First-principles data

Crystal	Symmetry	Case	Theory	Remark	Average electron effective mass [m₀]
C7H8N4Te	P21	external pressure of 3 GPa	LDA	-	3.00
Zr2HfS3Se3	Cm	-	rev-vdW-DF2	doubtful	0.54
HgCs2Te2	C2/m	-	mTASK	doubtful	0.65
phosphorus trifluoride	Ama2	-	r²SCAN+D3(BJ)	-	2.02
chromium selenide bromide	C2/m	-	HSE06	-	0.61
AlGa6PSb6	Imm2	-	r2SCAN	-	0.05
NaCaIrH6	P4/nmm	+0.8% biaxial strain in the (001) plane	MS-B86bl	-	0.58
double perovskite TaLa2LiO6	-	external pressure of 3 GPa	r²SCAN+D3(BJ)-ATM	-	2.02
PbSr4S5	I4/mmm	-	r2SCAN	-	0.24
C18H8N4O2	C2/m	external pressure of 1 GPa	vdW-DF3-opt2	doubtful	1.25
Al3In2Sc2N7	Cm	ε = -2.4% along [010], all other strain components zero	r2SCAN	-	0.86
C12H8N2O4	P-1	external pressure of 1 GPa	HSEsol	-	0.89
AuCs2H5	I4mm	(001) in-plane biaxial strain of -2%	HSE06	-	0.72
MnHgNa2Cl6	R3	-	LDA	doubtful	1.06
Zr2S3Se	Pm	-	rev-vdW-DF2	-	0.53
Al3Ga2As5	Cm	-	PBEsol	-	0.08
Mg3STe2	P3m1	-	r2SCAN	-	0.28
BaCsTeF	P4/nmm	-	r2SCAN	-	0.78
ZnCaO2	Pmmn	-	HSEsol	-	0.32
PbZn3SSe3	Pmm2	-	r2SCAN	-	0.28
TiMg2S4	P-3m1	-	HSE06	-	0.57
Ba2GeTe3	P-3m1	-	r2SCAN	-	0.27
GaIn3P4	Amm2	-	GLLB-SC	-	0.10
wurtzite-stannite copper zinc germanium sulfide	Pmn21	under uniaxial strain of +1.6% in the [010] direction	r2SCAN	-	0.19
SrCF	C2/m	-	LDA	-	0.89
Ga4InNaSe8	P-42m	-	r2SCAN	-	0.19
C2H4S2	Pna21	+0.75% shear strain between [010] and [100]	PBEsol+D3(BJ)	doubtful: the cell may not be fully relaxed	2.39
LaBaNaBr6	P3	-	HSE06	doubtful: the differences between the cells may be largely numerical noise or rounding	1.18
Cd5ZnS3Se3	P3m1	-	TPSS	-	0.11
Ag3PSe4	Pmn21	-	PBEsol	-	0.14
aluminum arsenate	C2221	(001) in-plane biaxial strain of -3%	PBEsol	-	0.53
AlGa4As5	I-4	(001) in-plane biaxial strain of +0.5%	r2SCAN	-	0.07